Calculated properties

Crystal  Case  Theory  Remark  Result
gaseous CuCl  10 Pa in 100 Pa of N2  unimolecular rate theory on ωB97M(2)//PBE0-D3(BJ)  the same calculation in ωB97M-V missed its lab check on main-group rates; the vapour is mostly oligomers, which may decompose faster; faster routes may be missing  log10 of an upper bound on the total one-step unimolecular decomposition rate by way of monomers in s⁻¹ (100 °C) -64.3; log10 of an upper bound on the total one-step unimolecular decomposition rate by way of monomers in s⁻¹ (200 °C) -47.5; log10 of an upper bound on the total one-step unimolecular decomposition rate by way of monomers in s⁻¹ (300 °C) -36.6; log10 of an upper bound on the total one-step unimolecular decomposition rate by way of monomers in s⁻¹ (400 °C) -29.0
gaseous Sc(N(CH3)2)3  10 Pa diluted in 100 Pa N2  unimolecular rate theory on CCSD(T)//PBE0-D3(BJ)  the same calculation in ωB97M-V missed its lab check on main-group rates; the vapour is mostly oligomers, which may decompose faster; faster routes may be missing  log10 of an upper bound on the total one-step unimolecular decomposition rate by way of monomers in s⁻¹ (100 °C) -19.5; log10 of an upper bound on the total one-step unimolecular decomposition rate by way of monomers in s⁻¹ (200 °C) -9.9; log10 of an upper bound on the total one-step unimolecular decomposition rate by way of monomers in s⁻¹ (300 °C) -3.6; log10 of an upper bound on the total one-step unimolecular decomposition rate by way of monomers in s⁻¹ (400 °C) 0.8; temperature at which an upper bound on the total one-step unimolecular decomposition rate by way of monomers reaches 0.01 s⁻¹ 335 °C